Q: What does r2SCAN with HSE06 band edges give for the TaB2/H-terminated diamond(001) contact (remark: this method failed its lab check)?
A: The φBn is 4.94 eV and the φBp is 0.35 eV.

Task: estimate the r2SCAN+rVV10 result for the LaScO3(100)/CuPd(110) interface (remark: this method failed a lab check: a work of adhesion's change between two substrates).
Answer: ideal work of separation (W_sep) 1.38 J m-2, adhesion work (no more than twice the surface energy of the metal) 1.38 J m-2 and wetting angle θ 107 °

Q: What does dielectric-dependent PBE0 give for amorphous Si0.8Nd0.2O1.9 on GaN (remark: a learned potential made the glass; 4f levels left out)?
A: The calculated electronic band gap of the insulating layer is 7.942 eV.

Task: estimate the r2SCAN+rVV10 with HSE06 band edges result for a film of ferroelectric orthorhombic HfO2(100) on trigonal SrZn2As2(0001).
Answer: VBM of the film relative to the substrate -4.24 eV and CBM of the film relative to the substrate 0.71 eV